{"compound": "amorphous ZrSiO4", "system": "one Kr atom, at one cell's lowest site, centred 2.37 Å from the nearest atom of the undisturbed glass, closest contact Kr to O 2.79 Å, at rest", "method": "r2SCAN+rVV10", "remark": "a learned potential made the glass", "net charge on the Kr atom by Bader partitioning [e]": 0.02, "maximum atomic displacement of the glass [Å]": 0.44, "strain energy stored in the glass [eV]": 0.28}